Calculated properties

La2Lu2N3F3 [Pm], -1% biaxial strain in the (001) plane
functional: DFT-r2SCAN
average electron effective mass: 0.78 m0